First-principles data

compound & symmetry & functional & remark & result \\
\hline
trigonal FrKNaSb (francium potassium sodium antimonide) & P-3m1, #164 & PET-MAD-S 1.6+D3(BJ) (machine-learned potential) & - & C44 8.47 GPa; polycrystalline Poisson's ratio ν (Hill average) 0.165; polycrystalline P-wave velocity 2.470 km s⁻¹; transverse acoustic velocity v$_T$ in polycrystalline form 1.564 km s⁻¹; Debye temperature Θ$_D$ from the average sound velocity 147.0 K \\
trigonal NbVS$_2$Se$_2$ & P-3m1, #164 & DFT-LDA & doubtful & C44 26.32 GPa; polycrystalline Poisson's ratio ν (Hill average) 0.200 \\
trigonal H$_2$Mn$_2$O$_3$ & P-3m1, #164 & rev-vdW-DF2 & not the ground state & C44 14.50 GPa; largest atomic spin magnetic moment 4.474 Bohr magnetons; polycrystalline Poisson's ratio ν (Hill average) 0.309 \\
tetragonal YMgAsO & P4/nmm, #129 & MACE-MPA-0 (machine-learned potential) & - & C44 19.79 GPa; polycrystalline Poisson's ratio ν (Hill average) 0.315; polycrystalline P-wave velocity 5.067 km s⁻¹; transverse acoustic velocity v$_T$ in polycrystalline form 2.633 km s⁻¹; Debye temperature Θ$_D$ from the average sound velocity 333.4 K \\
tetragonal MgCu$_2$I$_4$ (magnesium copper iodide) & I-42m, #121 & MACE-MPA-0+D3(BJ) (machine-learned potential) & - & C44 11.94 GPa; polycrystalline Poisson's ratio ν (Hill average) 0.329; polycrystalline P-wave velocity 2.579 km s⁻¹; transverse acoustic velocity v$_T$ in polycrystalline form 1.301 km s⁻¹; Debye temperature Θ$_D$ from the average sound velocity 138.0 K \\
tetragonal Cs$_4$KCuO$_2$S & P4/mmm, #123 & SevenNet-l3i5 (machine-learned potential) & - & C44 4.72 GPa; polycrystalline Poisson's ratio ν (Hill average) 0.341; polycrystalline P-wave velocity 2.896 km s⁻¹; transverse acoustic velocity v$_T$ in polycrystalline form 1.421 km s⁻¹; Debye temperature Θ$_D$ from the average sound velocity 145.4 K \\
tetragonal Cs-K-Tl-Pb compound CsKTl$_2$Pb$_2$ & P4mm, #99 & PET-MAD-S 1.6 (machine-learned potential) & - & C44 5.70 GPa; polycrystalline Poisson's ratio ν (Hill average) 0.267; polycrystalline P-wave velocity 1.834 km s⁻¹; transverse acoustic velocity v$_T$ in polycrystalline form 1.034 km s⁻¹; Debye temperature Θ$_D$ from the average sound velocity 100.3 K \\
trigonal Zn$_2$Ga$_2$S$_2$Se$_3$ & P-3m1, #164 & PET-MAD-S 1.6+D3(BJ) (machine-learned potential) & - & C44 12.62 GPa; polycrystalline Poisson's ratio ν (Hill average) 0.286 \\
trigonal Ba-Cd-Ir-Zn compound BaCdIrZn$_6$ & P3m1, #156 & PET-OMat-S (machine-learned potential) & - & C44 17.99 GPa; polycrystalline Poisson's ratio ν (Hill average) 0.386; polycrystalline P-wave velocity 3.048 km s⁻¹; transverse acoustic velocity v$_T$ in polycrystalline form 1.311 km s⁻¹; Debye temperature Θ$_D$ from the average sound velocity 163.9 K \\
tetragonal Cd$_2$GeTe$_4$ & I-42m, #121 & MACE-MPA-0 (machine-learned potential) & - & C44 14.80 GPa; polycrystalline Poisson's ratio ν (Hill average) 0.272; polycrystalline P-wave velocity 2.501 km s⁻¹; transverse acoustic velocity v$_T$ in polycrystalline form 1.400 km s⁻¹; Debye temperature Θ$_D$ from the average sound velocity 139.6 K \\
tetragonal SrMgZnSi$_2$ (strontium magnesium zinc silicide) & P4$_2$/mmc, #131 & PET-OMat-S (machine-learned potential) & - & C44 37.87 GPa; polycrystalline Poisson's ratio ν (Hill average) 0.221; polycrystalline P-wave velocity 5.199 km s⁻¹; transverse acoustic velocity v$_T$ in polycrystalline form 3.111 km s⁻¹; Debye temperature Θ$_D$ from the average sound velocity 371.3 K \\
ZrTaSiSn & P3m1 & PET-MAD-S 1.6 (machine-learned potential) & - & C44 124.5 GPa; polycrystalline Poisson's ratio ν (Hill average) 0.308; polycrystalline P-wave velocity 4.747 km s⁻¹; transverse acoustic velocity v$_T$ in polycrystalline form 2.501 km s⁻¹; Debye temperature Θ$_D$ from the average sound velocity 304.4 K \\
tetragonal Sc$_5$Bi$_4$Se (scandium bismuth selenide) & I4/m, #87 & PET-OMAD-S (machine-learned potential) & - & C44 24.10 GPa; polycrystalline Poisson's ratio ν (Hill average) 0.263; polycrystalline P-wave velocity 3.902 km s⁻¹; transverse acoustic velocity v$_T$ in polycrystalline form 2.212 km s⁻¹; Debye temperature Θ$_D$ from the average sound velocity 250.9 K \\
rhombohedral Hf$_3$Mo$_2$C$_2$N$_3$ & R3m, #160 & MACE-MPA-0 (machine-learned potential) & - & C44 125.1 GPa; polycrystalline Poisson's ratio ν (Hill average) 0.293; polycrystalline P-wave velocity 6.182 km s⁻¹; transverse acoustic velocity v$_T$ in polycrystalline form 3.346 km s⁻¹; Debye temperature Θ$_D$ from the average sound velocity 495.5 K \\
cubic Ta-Fe-Cd compound TaFe$_4$Cd & F-43m, #216 & GGA-PBEsol & - & C44 111.5 GPa; largest atomic spin magnetic moment 1.681 Bohr magnetons; polycrystalline Poisson's ratio ν (Hill average) 0.288; polycrystalline P-wave velocity 5.516 km s⁻¹; transverse acoustic velocity v$_T$ in polycrystalline form 3.010 km s⁻¹; Debye temperature Θ$_D$ from the average sound velocity 427.4 K \\
tetragonal GdCu$_2$P$_2$ (gadolinium copper phosphide) & I4/mmm, #139 & SevenNet-l3i5 (machine-learned potential) & - & C44 10.97 GPa; polycrystalline Poisson's ratio ν (Hill average) 0.403; polycrystalline P-wave velocity 4.420 km s⁻¹; transverse acoustic velocity v$_T$ in polycrystalline form 1.784 km s⁻¹; Debye temperature Θ$_D$ from the average sound velocity 237.6 K \\
tetragonal Ti-Fe-Cu compound Ti$_2$FeCu$_9$ & P4/mmm, #123 & PET-OMat-S (machine-learned potential) & - & C44 60.33 GPa; polycrystalline Poisson's ratio ν (Hill average) 0.390; polycrystalline P-wave velocity 4.815 km s⁻¹; transverse acoustic velocity v$_T$ in polycrystalline form 2.048 km s⁻¹; Debye temperature Θ$_D$ from the average sound velocity 294.5 K \\
trigonal Sr-Mg-Ag-Bi compound Sr$_3$Mg$_2$Ag$_2$Bi$_4$ & P-3m1, #164 & PET-MAD-S 1.6 (machine-learned potential) & - & C44 21.77 GPa; polycrystalline Poisson's ratio ν (Hill average) 0.234; polycrystalline P-wave velocity 3.217 km s⁻¹; transverse acoustic velocity v$_T$ in polycrystalline form 1.897 km s⁻¹; Debye temperature Θ$_D$ from the average sound velocity 198.6 K \\
Ca3GeO5 & I4/mcm & SevenNet-0 (machine-learned potential) & - & C44 47.34 GPa; polycrystalline Poisson's ratio ν (Hill average) 0.287; polycrystalline P-wave velocity 6.276 km s⁻¹; transverse acoustic velocity v$_T$ in polycrystalline form 3.433 km s⁻¹; Debye temperature Θ$_D$ from the average sound velocity 481.2 K \\
NbAg8 & I4/mmm & SevenNet-0 (machine-learned potential) & - & C44 25.53 GPa; polycrystalline Poisson's ratio ν (Hill average) 0.407; polycrystalline P-wave velocity 3.529 km s⁻¹; transverse acoustic velocity v$_T$ in polycrystalline form 1.398 km s⁻¹; Debye temperature Θ$_D$ from the average sound velocity 180.3 K \\
Na3Zn & Fm-3m & GGA-PBEsol & - & C44 9.44 GPa; polycrystalline Poisson's ratio ν (Hill average) 0.360 \\
tetragonal Ta-V-Fe-Co compound Ta$_4$V$_2$FeCo & P4/mmm, #123 & SevenNet-0 (machine-learned potential) & - & C44 45.06 GPa; polycrystalline Poisson's ratio ν (Hill average) 0.404; polycrystalline P-wave velocity 4.844 km s⁻¹; transverse acoustic velocity v$_T$ in polycrystalline form 1.946 km s⁻¹; Debye temperature Θ$_D$ from the average sound velocity 266.3 K \\
tetragonal Ti$_2$TaNbNi$_2$Ga$_{10}$ & I4/mmm, #139 & SevenNet-l3i5 (machine-learned potential) & - & C44 20.94 GPa; polycrystalline Poisson's ratio ν (Hill average) 0.415; polycrystalline P-wave velocity 4.305 km s⁻¹; transverse acoustic velocity v$_T$ in polycrystalline form 1.638 km s⁻¹; Debye temperature Θ$_D$ from the average sound velocity 221.6 K \\
Zr5Cu3 & P4/mmm & EAM (force field) & - & C44 63.40 GPa; polycrystalline Poisson's ratio ν (Hill average) 0.279; polycrystalline P-wave velocity 4.819 km s⁻¹; transverse acoustic velocity v$_T$ in polycrystalline form 2.668 km s⁻¹; Debye temperature Θ$_D$ from the average sound velocity 331.4 K \\